First-principles data

gas-phase dissociative ionization e⁻ + Si(allyl)F3 → SiF3⁺ + allyl + 2 e⁻ | ωB97M-V//ωB97X-D3(BJ) (remark: not checked against measurements) | thermodynamic energy threshold E_thr at 0 K: 12.68 eV
MeCpH adsorbed on Si-terminated PtSi(011) (axes b < a < c), MeCpH: 1-methylcyclopentadiene | rev-vdW-DF2 (remark: this method missed its lab check on binding energies) | harmonic free energy of adsorption at 10 Pa and 200 °C: -0.70 eV | harmonic free energy of adsorption at 10 Pa and 300 °C: -0.40 eV | harmonic free energy of adsorption at 10 Pa and 400 °C: -0.11 eV
atomic O on H/Ge(110) with a single H bonded to each top Ge atom, coverage 0.74 per nm², reacted: OH (with H from the surface, on Ge) | r2SCAN+rVV10 (remark: not checked against measurements; other products may be lower) | reaction energy for chemisorption from the gas, with reaction at the surface (negative = exothermic): -5.38 eV
monoclinic Hf₀.₅Zr₀.₅O₂, space group P21/c, with Sn substituted on 37.5% of the cation sublattice, σ = 0, single SQS configuration, Sn₁₂Hf₁₀Zr₁₀O₆₄ | DFT-LDA (remark: the monoclinic phase is strongly distorted) | direction-averaged clamped-strain static permittivity: 19.8 | smallest principal component of the clamped static dielectric tensor: 14.7 | middle principal static relative permittivity at fixed strain: 19.2 | highest principal static k value at fixed strain: 25.5
formation of Si(s) and 2 H₂(g) from SiH₄(g) | rev-vdW-DF2 (remark: not checked against measurements) | ΔE_elec of reaction: -0.24 eV | reaction free energy at 200 °C with each gas at 1 bar: -0.74 eV | reaction free energy at 300 °C with each gas at 1 bar: -0.84 eV | reaction free energy at 400 °C with each gas at 1 bar: -0.94 eV
hydroxylated monoclinic HfO2(-111), with 2.3 terminal OH and 2.3 bridging OH per nm², surface Hf atom (bonded to 6 O, and to O of the adsorbate; 2.0 Å below the adsorbate-free surface's top heavy atom; one of 2 alike) beside intact adsorbed Hf(OMe)4, coverage 0.76 per nm² | r2SCAN+rVV10 (remark: a bond of the surface opens) | distance from Hf to its nearest bonded O neighbour: 2.03 Å | longest Hf–O bond length: 2.20 Å | Hf–O(ads) bond length: 2.12 Å
otherwise hydrogen-terminated silicon (001)-(2×1) with one carbon atom in the nearest equivalent top site not bonded to the reaction site, reaction SiH2Cl2(g) → SiH2Cl* + Cl* (dissociative adsorption) at the two atoms of one dimer (bare Si and bare Si), lateral cell area of 2.36 nm² | rev-vdW-DF2//r2SCAN+rVV10 (remark: r2SCAN+rVV10 missed its lab check on barriers) | activation energy with respect to the adsorbed reactant: 0.15 eV | apparent activation energy (TS relative to the separated reactants): -0.29 eV | activation energy of the reverse reaction: 1.95 eV | overall energy barrier (largest rise from any state to a later one): 0.15 eV
Y,Ce-codoped polar orthorhombic (Pca2_1) ZrO₂ with Y on 12.5% and Ce on 6.25% of the cation sites and compensating vacancies on 3.12% of the O sites, σ = 0, single SQS configuration, Zr₂₆Y₄Ce₂O₆₂ | r2SCAN+rVV10 (remark: the polar phase is strongly distorted) | average Bader charge of Y: 2.25 e | average Bader charge of Zr: 2.68 e | average Bader charge of Ce: 2.40 e | average Bader charge of O: -1.35 e
Sr/Hf co-substituted wurtzite AlN with cation-site fractions of 8.33% Sr and 8.33% Hf, σ = 0, single SQS configuration, Al₄₀Sr₄Hf₄N₄₈ | r2SCAN+rVV10 | average Bader charge of Al: 2.49 e | average Bader charge of Sr: 1.42 e | average Bader charge of Hf: 2.34 e | average Bader charge of N: -2.39 e
beta-Ga2O3 (space group C2/m), interstitial Fe | r2SCAN with HSE06 band edges (remark: a lower state may be missing; less sure for a partly filled d or f shell; an unsure finite-size correction; the host's gap may be too narrow) | (+3/+2) thermodynamic transition level above the valence band edge: 2.24 eV | (+3/+2) thermodynamic transition level below the conduction band edge: 1.95 eV
NiAl (CsCl structure) Σ3 (112)[11̄0] STGB containing Mo substituted for Al, with 4.98 solute atoms per square nanometre | PBEsol + Landauer transport (remark: the same calculation in r2SCAN missed its lab check on pure metals' clean boundaries; may not be converged) | ΔγGB (specific resistance change from the clean GB): 1.05 fΩ m² | resistance-area product: 1.33 fΩ m² | average reflection probability R: 58.3 % | Landauer G/A: 0.4375 ×10¹⁵ S/m²
a-SiO₂ slab with 4.1 surface OH per nm², dimethylbis(methylcyclopentadienyl)hafnium adsorbed on a full inhibitor layer of (dimethylamino)trimethylsilane (bound by SiMe3(NMe2) + H* → SiC3H9* + C2H7N; 2.8 per nm²), less one molecule per cell,, slab cell with a surface area of 1.45 nm² | HSE06-D3(BJ)//r2SCAN+rVV10 (remark: not checked against measurements; one patch of a glass that a learned potential made; the slab has a lower form) | adsorption energy of the intact molecule, negative when bound: -0.96 eV
tetragonal (P42/nmc) HfO2 with Nd on 18.8% of the cation sites and compensating vacancies on 4.69% of the O sites, stress-free, one quasi-random Hf26Nd6O61 cell | r2SCAN+rVV10 (remark: the tetragonal cell is distorted, and is tetragonal only on average; nearer to cubic than to tetragonal) | mean Z* of Nd: 4.12 e | mean Z* of Hf: 5.21 e | mean Z* of O: -2.63 e
a-Al₂O₃ slab with 7.2 surface OH per nm², reaction [C2H5O]* + HfCl4 → Cl* + [C2H5O]HfCl3 at a full inhibitor layer of ethanol (bound by EtOH + OH* → C2H5O* + H2O; 5.4 per nm²), slab cell with a surface area of 1.11 nm² | r2SCAN+rVV10 (remark: not checked against measurements; one patch of a glass that a learned potential made; the slab has a lower form) | energy of the separated products relative to the separated reactants: -0.30 eV
gaseous Mo(CO)(PH3)⁺, sextet, cation of: carbonyl(phosphine)molybdenum | PBE0-D3(BJ)//ωB97X-D3(BJ) | change in electronic energy from sextet to quartet: 0.29 eV
Al (space group Fm-3m), Si-H pair (Si on Al's site and interstitial H), 108-site supercell, 3.26 Å apart, sharing 2 host neighbours, H beside 4 Al | r²SCAN | change in relaxation volume upon pair formation: 0.1 Å³ | largest shift in position of any host atom: 0.13 Å | q_Bader(Si): -1.65 e | shortest Si-Al interatomic distance: 2.78 Å | off-center displacement of Si: 0.03 Å | q_Bader(H): -1.17 e